Simulation summary

Formula & Case & Theory & Remark & Core-level S 2p3/2 binding energy (from the vacuum level of the adsorbate-free surface, calibrated to one measured line) [eV] \\
\hline
Si(100)-(2×1):H,OH with one of each on every dimer and all OH along the same edge of the row & S atom (in COS; bonded to C) of reacted COS (inserted into a surface Si-Si bond), coverage 0.85 per nm² & PBEsol ΔSCF on r2SCAN+rVV10 geometries & its lab check passed, but had no case like this; the surface is metastable, as it has a lower form; other products may be lower; less sure, as electrons probably drifted into a level that the hole pulls down & 166.20 \\